amorphous SiO2 with 4.1 OH/nm², reaction O-H* + Mo(NtBu)2(NMe2)2 → O-Mo(NtBu)(NHtBu)(NMe2)2* (Mo(NtBu)2(NMe2)2 = bis(tert-butylimido)bis(dimethylamido)molybdenum), 1.45 nm² supercell by r2SCAN+rVV10 (remark: this method missed its lab check on barriers; a lower path may exist; one patch of a glass that a learned potential made; the adsorbed and transition states count from slightly different forms of the surface; the reference surface relaxed to a lower form; the slab has a lower form) -> transition-state energy relative to the adsorbed state 0.07 eV
surface reaction WF(ads) → W(ads) + F(ads) on W(110) by r2SCAN+rVV10//rev-vdW-DF2 (remark: this method puts whole depositions too far uphill) -> reaction energy for separately adsorbed reactants and products 0.65 eV
hydroxylated wurtzite ZnO(0001) (5.6 bridging OH/nm²), surface O atom (bonded to H and 2 Zn; accepting an H bond from O; 0.1 Å above the adsorbate-free surface's top heavy atom) beside reacted EtOH (split into C2H5O (on Zn) and H (on O)), θ = 0.92 nm⁻² by r2SCAN ΔSCF on r2SCAN+rVV10 geometries (remark: the slab has an unscreened polarization field; other products may be lower) -> final-state contribution to the O 1s core-level shift relative to the substrate peak 1.07 eV
gaseous ZrCl(NH2)3, name: triamidochlorozirconium by CCSD(T)//ωB97X-D3(BJ) (remark: not checked against measurements) -> vertical ionization energy 9.67 eV, adiabatic IE 8.70 eV
free pair of neutral silicon and barium atoms, lowest state identified, atoms colliding head-on, vs. initial relative kinetic energy by scalar-relativistic LDA (remark: not checked against measurements) -> closest-approach distance at 1 eV 1.980 Å, closest-approach distance at 3 eV 1.866 Å, closest-approach distance at 10 eV 1.659 Å, closest-approach distance at 30 eV 1.416 Å, closest-approach distance at 100 eV 1.111 Å, closest-approach distance at 300 eV 0.812 Å
β-Si3N4, nearest-neighbor Ge_Si–O_N pair, charge +1, on the N site with 3 Si at 1.73 Å, atom: O with 2 Si at 1.76 to 1.77 Å and 1 Ge at 1.93 Å, part of the defect by r2SCAN ΔSCF (remark: such values missed their lab check) -> O 1s core-level binding energy shift relative to substitutional O on the N site in charge state +1 -0.33 eV, O 1s BE shift due to initial-state effects, relative to the O-on-N defect at q = +1 -0.20 eV, final-state contribution to the O 1s core-level shift relative to O on the N site in charge state +1 -0.13 eV
SiC (No. 216), H_i at the C core of the Lomer edge dislocation, Burgers vector 1/2⟨110⟩, line along ⟨110⟩, glide plane (001), core structure: 5/7 ring, one defect per 12.3 Å of line by dielectric-dependent r2SCAN hybrid on r2SCAN geometries (remark: the same calculation in r2SCAN missed its lab check in Si; the crystal between the cell's cores is strongly sheared) -> defect–dislocation binding energy for q = +1, positive for attraction 1.34 eV
reaction SiOC(CH3)(CHC(CH3)(O))* → acac* + Si* on Si-terminated IrSi(011) (axes b < a < c), acac: acetylacetonate by harmonic transition-state theory on RPBE//rev-vdW-DF2 -> log10 k_fwd (s⁻¹) at 200 °C 8.6, log10 k_fwd (s⁻¹) at 300 °C 9.4, log10 k_fwd (s⁻¹) at 400 °C 9.9, 300 °C reverse rate constant per site at unit coverages, log10(k/s⁻¹) 13.1
the reaction Ta(CH3O)2(NH)* → Ta(CH3O)2N* + H* on N-terminated ε-TaN(10-11) by optB88-vdW//rev-vdW-DF2 (remark: the same calculation in rev-vdW-DF2 missed its lab check) -> energy barrier for the surface reaction from the adsorbed initial state 1.03 eV
gaseous SeOBr2, name: dibromooxoselenium by r2SCAN-D4//ωB97X-D3(BJ) (remark: not checked against measurements) -> vertical ionization energy 10.38 eV, adiabatic IE 10.28 eV, E(neutral) − E(anion) with both at the neutral equilibrium geometry 1.36 eV, AEA 3.01 eV, E(neutral) − E(anion) at the anion's equilibrium geometry 4.10 eV
the reaction AlH(CH3)F* → Al(CH3)F* + H* on Al-terminated Al3Ta(110) by optB88-vdW//rev-vdW-DF2 (remark: this method puts whole depositions too far uphill) -> reaction energy for separately adsorbed reactants and products 0.67 eV
gas-phase formation of MoH(O)Cl2 and SiH3SiH2Cl from MoOCl3 and Si2H6 via ligand exchange by ωB97X-D3(BJ) -> molar activation entropy from infinitely separated reactants along the doublet reaction path at 1 bar and 298 K -173.6 J/(mol K), zero-point energy correction to the activation enthalpy from separated reactants (doublet pathway) 5.2 kJ/mol
(2×1) Si0.5Ge0.5(100) with one hydrogen atom chemisorbed on each atom of the surface dimers, etch step (*Si)Ge(OH)3 + H2O(g) → *SiH + Ge(OH)4(g) (H2O breaking the last Ge-Si back bond; once the site has reacted with 2 H2O), reacting Ge initially has nearest neighbors O at 1.78, 1.79 and 1.80 Å and Si at 2.39 Å and loses its bond to the one at 2.39 Å, 1.22 nm² cell by rev-vdW-DF2//r2SCAN+rVV10 (remark: not checked against measurements; one random arrangement of the alloy) -> initial-state adsorption energy E_ad (negative for binding) -0.44 eV
Si(110), with one H on each top Si atom, reaction aniline → NHPh* + H* (by N-H scission, opening one of the surface's Si-Si bonds), 1.25 nm² cell by optB88-vdW//r2SCAN+rVV10 (remark: not checked against measurements) -> reaction energy from the separated reactants to the adsorbed products -0.26 eV
wurtzite AlN with charge-compensating vacancies on 4.17% of cation sites and 4.17% of N sites, fully relaxed Al46N46 supercell by r2SCAN meta-GGA -> lattice constant a 3.127 Å, lattice constant c 4.988 Å
H + MoO2F2 → HF + MoO2F (abstraction, gas phase) by PBE0-D3(BJ)//ωB97X-D3(BJ) (remark: the same calculation in ωB97M-V missed its lab check on activation energies) -> ΔH‡ (298 K, doublet path, vs. separated reactants) 50.1 kJ/mol